Bi substituting for Si (site 6 of 7) in Si7C3Ge4 (P1) (1 in 14) was studied in GGA-PBEsol, where its DOS within ~0.4 eV of E_F equals 0.130 states/eV per atom.
aluminum (Al) (I4/mmm, tetragonal) was studied in HSE12, where its DOS within ~0.4 eV of E_F equals 0.327 states/eV per atom.
Within HSE06 hybrid DFT, K_Sr (14-fold site) in Mg2 Sr3 (P4/mbm, tetragonal) (on 1 of 24 sublattice sites) is found to have a DOS within ~0.4 eV of E_F of 0.867 states/eV per atom.
Neutral Va_Al (10-fold site) in Al9 Ni2 Sr1 (P6/mmm, hexagonal) (24-atom supercell) was studied in r2SCAN meta-GGA, where its DOS within ~0.4 eV of E_F equals 0.253 states/eV per atom.
Within r2SCAN+D3(BJ), neutral Va_Se (site 1 of 3) in ordered NbS0.5Se1.5 (P-6m2, hexagonal) (36-atom supercell) is found to have a DOS within ~0.4 eV of E_F of 0.690 states/eV per atom.
Within MVS, TiCu3 (P63/mmc) is found to have a DOS within ~0.4 eV of E_F of 0.894 states/eV per atom.
Ag1 Au6 Sn8 (R-3, rhombohedral) was studied in HISS, where its DOS within ~0.4 eV of E_F equals 0.330 states/eV per atom.
Cu1 Ir4 Pt1 (Amm2, orthorhombic) was studied in GGA-PBEsol, where its DOS within ~0.4 eV of E_F equals 1.224 states/eV per atom.
Within BEEF-vdW, neutral Va_Ta in Al2 Ta1 Zn1 (P4/mmm, tetragonal) (32-atom supercell) is found to have a DOS within ~0.4 eV of E_F of 0.335 states/eV per atom.
Neutral Ru_P (next to 8 Ru and 1 Ti) in P2 Ru3 Ti1 (Pmc21, orthorhombic) (24-atom supercell) was studied in vdW-DF3-opt1, where its DOS within ~0.4 eV of E_F equals 0.559 states/eV per atom.
Within GGA-PBEsol, neutral Fe_Pd in Fe4 Nb1 Pd1 (F-43m, cubic) (24-atom supercell) is found to have a DOS within ~0.4 eV of E_F of 0.987 states/eV per atom, a spin polarization near the Fermi level of -16.65 %, a total magnetization of the cell of 28.05 μB and a highest spin moment of any atom of 2.827 μB.
Al_Nb (7-fold site) in Nb5 Te4 (I4/m, tetragonal) (dopant: Al, 10%) was studied in optB88-vdW, where its DOS within ~0.4 eV of E_F equals 0.470 states/eV per atom.
Within HSE06 hybrid DFT, neutral Va_Mo (next to 4 Mo and 4 Nb) in Mo5 Nb7 (Cmmm, orthorhombic) (24-atom supercell) is found to have a DOS within ~0.4 eV of E_F of 0.782 states/eV per atom.
Zn_Al (site 1 of 3) in Al5 In1 (P4/mmm, tetragonal) (on 1 of 20 sublattice sites) was studied in MS-PBEl (remark: doubtful: the k-mesh, or the interpolation on it, may be too coarse), where its DOS within ~0.4 eV of E_F equals 0.377 states/eV per atom.
Within r2SCAN+rVV10+SOC, Zr_Ta in Al5 Ni2 Ta1 (I4/mmm, tetragonal) (on 1 of 5 sublattice sites) is found to have a DOS within ~0.4 eV of E_F of 0.276 states/eV per atom.
Within r2SCAN+rVV10, neutral Ag_Se in Ag3 As1 Se4 (P-43m, cubic) (32-atom supercell) is found to have a DOS within ~0.4 eV of E_F of 0.301 states/eV per atom.